DFT results

bare TiO2 anatase (101) surface, surface Ti atom (bonded to 5 O, and to C of the adsorbate; 0.8 Å below the adsorbate-free surface's top heavy atom) beside intact adsorbed CO, coverage 0.86 × 10¹⁴ cm⁻² by PBEsol ΔSCF on r2SCAN+rVV10 geometries (remark: less sure for a transition metal in a compound) -> Ti 2p3/2 binding energy shift relative to the substrate peak -0.02 eV